First-principles data

| Crystal | System | Theory | Remark | net atomic charge of W at its resting site from Bader analysis [e] | Atomic volume of W at its relaxed site from Bader analysis [Å³] | Local moment on the W atom at its resting site [μ_B] | Minimum interatomic distance to W at its resting site [Å] |
|---|---|---|---|---|---|---|---|
| W interstitial in a-Ta39Al14N47 | relaxed from the largest voids, site-averaged | r2SCAN meta-GGA | a learned potential made the glass | 1.12 | 14.4 | 0 | 2.06 |